Compound & Symmetry & Case & Functional & Result \\
\hline
Ni$_{2}$PtSi$_{4}$ & R$\bar{3}$m, No. 166 & at a pressure of 9 GPa & LDA (VWN) & density of states within about 0.2 eV of the Fermi energy 0.258 states/eV per atom \\
SrLuAgSe3 & C2/m & - & PET-MAD-S 1.6 (machine-learned potential) & volume 25.6 Å³ per atom \\
Al$_{5}$ScN$_{6}$ & P3m1, No. 156 & (0001) in-plane biaxial strain of -3% & PBEsol & lowest zone-center optical phonon frequency (negative if imaginary) 58.75 cm⁻¹ \\
Cd3HgS2Se2 & R3m & +1.12% shear strain between [0001] and [11-20] & PBEsol & energy relative to the unstrained structure 0.141 meV atom⁻¹; shearing stress 0.152 GPa \\
ordered Sn$_{0.5}$Si$_{0.5}$O$_{2}$ & Pnc2, No. 30 & - & r2SCAN & calculated band gap E$_{g}$ 3.35 eV \\
LuCsO$_{2}$ & P6$_{3}$/mmc, No. 194 & - & HSE06 & formation energy -2.67 eV atom⁻¹ \\
AgCuScNaCl$_{6}$ & R3, No. 146 & - & LDA & electron band mass 2.30 mₑ \\
AuCuLa$_{2}$ & R$\bar{3}$m, No. 166 & in the La$_{2}$PtAu lattice & HSE06 & calculated band gap E$_{g}$ 0.00 eV \\